Computed values

## CH3OH adsorbed on Mo(321) precovered with 1.2 C6H6 per nm², 1.67 nm² cell
r2SCAN+rVV10//rev-vdW-DF2 results
remark: the same calculation in rev-vdW-DF2 missed its lab check on clean surfaces; the clean surface's cell may differ in width
change in adsorption energy from the clean surface (positive if weaker): 0.11 eV

## COOH adsorbed on Ru(10-15) precovered with 1.2 chd per nm², 1.69 nm² cell, chd: 1,3-cyclohexadiene
optB88-vdW//rev-vdW-DF2 results
remark: the same calculation in rev-vdW-DF2 missed its lab check on clean surfaces; the clean surface's cell may differ in width
change in adsorption energy from the clean surface (positive if weaker): 0.05 eV

## H2 on EtCp-precovered Ir(211) (2.2 EtCp/nm²), supercell area of 1.82 nm²
r2SCAN+rVV10//rev-vdW-DF2 results
remark: the same calculation in rev-vdW-DF2 missed its lab check on clean surfaces; an adsorbed state may be short-lived; it may split as it lands; the clean surface's cell may differ in width
change in adsorption energy from the clean surface (positive if weaker): 0.01 eV

## HCOOH adsorbed on (111)-oriented rhodium after prior adsorption of 1.3 C₅H₅ groups per nm², supercell area of 1.57 nm²
RPBE//rev-vdW-DF2 results
remark: the same calculation in rev-vdW-DF2 missed its lab check on clean surfaces; an adsorbed state may be short-lived; the clean surface's cell may differ in width
change in adsorption energy from the clean surface (positive if weaker): 0.06 eV

## adsorbed SiH3SiH2 on the mixed Ni/Si-terminated (111) surface of NiSi with an ethylcyclopentadienyl (EtCp) precoverage of 1.9 per nm², supercell area of 1.54 nm²
RPBE//rev-vdW-DF2 results
remark: the same calculation in rev-vdW-DF2 missed its lab check on clean surfaces; the clean surface's cell may differ in width
change in adsorption energy from the clean surface (positive if weaker): 0.12 eV

## CH3 adsorbed on Co/Si-terminated CoSi(100) precovered with 2.6 acac per nm², 1.56 nm² cell, acac: acetylacetonate
rev-vdW-DF2 results
remark: this method missed its lab check on clean surfaces; the clean surface's cell may differ in width
change in adsorption energy from the clean surface (positive if weaker): 0.70 eV

## adsorbed SiI2 on Si-terminated Mo3Si(110) carrying 4.4 pre-adsorbed Cl per nm², supercell area of 1.35 nm²
RPBE//rev-vdW-DF2 results
remark: the same calculation in rev-vdW-DF2 missed its lab check on clean surfaces; an adsorbed state may be short-lived
change in adsorption energy from the clean surface (positive if weaker): 0.06 eV